{"compound": "trigonal Sc2BiLaO6", "space_group": "P-3m1", "system": "fixed LaYSc2O6 cell", "method": "DFT-PBEsol", "electron effective mass [m0]": 0.52}
{"compound": "CsMnCl3", "space_group": "R-3m", "system": "+3% uniaxial strain along [1-100], other dimensions held", "method": "DFT-PBEsol", "remark": "not the ground state", "electron effective mass [m0]": 1.49}
{"compound": "rhombohedral SnHfZn2O6", "space_group": "R3", "system": "(11-20) biaxial strain, ε = -0.8%", "method": "DFT-PBE", "electron effective mass [m0]": 0.29}
{"compound": "BaCaTi2O6", "space_group": "P4/mmm", "method": "DFT-PBE", "electron effective mass [m0]": 0.59}
{"compound": "trigonal ordered ZnSe0.5Te0.5", "space_group": "P3m1", "method": "DFT-PBEsol", "electron effective mass [m0]": 0.09}
{"compound": "orthorhombic TiSiO4", "space_group": "Pnc2", "method": "DFT-PBE", "electron effective mass [m0]": 2.31}
{"compound": "AsNbO4", "space_group": "Pnna", "method": "DFT-PBEsol", "electron effective mass [m0]": 1.03}
{"compound": "tetragonal CdBe3O4", "space_group": "I-42m", "system": "fixed Be3MgO4 cell", "method": "DFT (r2SCAN)", "electron effective mass [m0]": 0.42}
{"compound": "WCu2S2Se2", "system": "atomically thin sheet, -0.8% equibiaxial in-plane strain", "method": "DFT-PBE", "remark": "doubtful: the differences between the cells may be largely numerical noise or rounding", "electron effective mass [m0]": 1.20}
{"compound": "triclinic AlGaYN3", "space_group": "P1", "method": "revPBE", "electron effective mass [m0]": 0.65}
{"compound": "Cd2MgSe3", "space_group": "P3m1", "system": "+4.5% uniaxial strain along [1-100]", "method": "DFT-PBEsol", "electron effective mass [m0]": 0.09}
{"compound": "cubic antiperovskite Ca3NSb", "method": "DFT (LDA)", "remark": "doubtful: the gap is so narrow that the bands may be inverted", "electron effective mass [m0]": 0.12}
{"compound": "orthorhombic HfSiO4", "space_group": "Cmmm", "system": "3 GPa", "method": "DFT-PBE", "electron effective mass [m0]": 0.53}
{"compound": "cubic SrSnO3", "space_group": "Pm-3m", "system": "at 8 GPa", "method": "DFT (LDA)", "electron effective mass [m0]": 0.23}
{"compound": "orthorhombic Mg2Sb3AsO12", "space_group": "Cmm2", "method": "DFT (r2SCAN)", "electron effective mass [m0]": 0.30}
{"compound": "rhombohedral Mn2OS", "space_group": "R-3m", "method": "DFT-PBEsol", "electron effective mass [m0]": 0.32}
{"compound": "cubic GeHfO4", "space_group": "F-43m", "method": "DFT-PBE", "electron effective mass [m0]": 0.76}
{"compound": "tetragonal ordered GaP0.25As0.75", "space_group": "I-42m", "system": "(001) biaxial strain, ε = -1.5%", "method": "DFT-PBE", "electron effective mass [m0]": 0.04, "lab value": "GaP0.25As0.75 (alloy, F-43m): electron mass 0.15 m_e (5.7e+18 carriers per cm³, 300 K, n-type, reflectivity and Faraday rotation)"}
{"compound": "ZrO2", "space_group": "P42/nmc", "method": "DFT (LDA)", "electron effective mass [m0]": 0.71}
{"compound": "Sr2HfZrO6", "space_group": "Amm2", "method": "AM05", "electron effective mass [m0]": 0.59}
{"compound": "monoclinic Ti3SrBa2O9", "space_group": "Pm", "method": "DFT-PBEsol", "electron effective mass [m0]": 0.64}
{"compound": "La2ScAlO6", "space_group": "R-3", "system": "+1% biaxial strain in the (0001) plane", "method": "DFT-PBEsol", "remark": "doubtful", "electron effective mass [m0]": 2.25}
{"compound": "LiInTe2", "space_group": "R3m", "method": "mBJ", "electron effective mass [m0]": 0.15}
{"compound": "orthorhombic Sr2OF2", "space_group": "Cmmm", "method": "LAK", "electron effective mass [m0]": 0.55}